{"compound": "low-density non-crystalline InGaZnO4 (mass density 5.53 g/cm³)", "system": "Zn atom (bonded to 4 O; to 5 O without the defect; 2.33 Å from the defect) at an O vacancy holding two H (charge +2; as one H on metal and a hydroxyl; the missing O was bonded to 2 In and 2 Zn; nearest metals In at 1.9 Å, In at 2.1 Å, Zn at 2.4 Å, Zn at 3.1 Å and Ga at 3.6 Å)", "method": "HSE06 on r2SCAN geometries", "remark": "such values missed their lab check; a learned potential made the glass", "⁶⁷Zn NMR quadrupolar coupling parameter C_Q [MHz]": -22.0}